Simulation summary

GGA-PBE predicts that the (110) surface of CuAlTe2 (I-42d) (8.5 Å film) has a calculated smallest valence-to-conduction band gap at the same k-point of 1.192 eV. Measurements on bulk CuAlTe2 (I-42d) find a band gap of 2.06 eV (approximate). LDA gives Sb substituting for Te in 1T-ZrTe2 (P-3m1) (1 in 18) a density of states within about 0.4 eV of the Fermi energy of 0.347 states/eV per atom. SevenNet-l3i5 (machine-learned potential) gives C on the N site (CN) in Ca2NCl (P-3m1, #164) (1/9 substitution) a substitution energy of 3.4 eV. r²SCAN predicts that PbSn3SeS3 (P4/mmm, #123) (remark: doubtful: the cell and its end members may not have kept one structure) has a ΔE_mix vs. Pm-3m Sn3PbSe4 and Pm-3m Sn3PbS4 of 12.11 meV per atom.